DFT results

With PBE0-D3(BJ), we obtain for gaseous ZnF2 a R(Zn-F), central atom-ligand of 1.718 Å, a q(Zn) of the central atom, IAO of 1.54 e and a Bader charge of the central Zn atom of 1.38 e. With r²SCAN, we obtain for As-site Ge in zinc-blende aluminium arsenide in F-43m (q = -1) a Ge–Al distance to the 4 nearest Al neighbors of 2.41 Å and a Ge–Al bond-stretching force constant (4 nearest Al neighbours) of 7.4 eV/Å².